Calculated properties

monoclinic Cu₂ZnSiSe₂Te₂ in C2, #5; r2SCAN; formation energy -0.34 eV per atom
monoclinic Li₂CuGaF₆ in C2/m, #12; PBEsol+D3(BJ); formation energy -2.38 eV per atom
rhombohedral CoPt₃ in R-3m, #166; PBEsol; formation energy -0.04 eV per atom
hexagonal Ca₃AuAl₃Ge₂ in P-62m, #189; PBEsol; formation energy -0.66 eV per atom
trigonal ordered TiSi₀.₅Ge₁.₅ in P3m1, #156; optB86b-vdW; formation energy 0.36 eV per atom
CaCl4 in P-1; r2SCAN; formation energy -1.64 eV per atom
PtNiAl2 in Cm; rev-vdW-DF2 (remark: doubtful: it includes the strain energy of another functional's geometry); formation energy -0.77 eV per atom
orthorhombic Cu₂Si in Immm, #71; LDA; formation energy -0.04 eV per atom